We ran DFT-PBEsol on Zr3Al3C5 (space group P-6m2) and found that its energy of formation is -0.57 eV/atom.
When AuAgO2 (space group #141) is calculated with r2SCAN+rVV10, the energy of formation is -0.06 eV/atom.
When MnHg2Cs2S4 (space group #82) is calculated with DFT-PBE, the energy of formation is -0.64 eV/atom.
We ran DFT (r2SCAN) on Ni2Co3Th (space group #191) and found that its energy of formation is -0.20 eV/atom.